{"compound": "Hf4CoP", "space_group": "P4/mcc, #124", "system": "(100) surface, outermost layer P, subsurface Hf", "method": "DFT-r2SCAN", "work function [eV]": 4.6}
{"compound": "ScRuP", "space_group": "P-62m", "system": "(11-21) surface, ending in RuP over Sc", "method": "DFT-r2SCAN", "work function [eV]": 4.2}
{"compound": "EuNi2P4", "space_group": "Fddd, #70", "system": "(001) surface, outermost layer 2 P, subsurface Ni", "method": "DFT-r2SCAN", "work function [eV]": 5.3}
{"compound": "Fe6Si", "space_group": "R-3m, #166", "system": "(10-11) surface, outermost layer Fe, subsurface Fe, Fe, Fe and Si", "method": "DFT-r2SCAN", "work function [eV]": 4.0}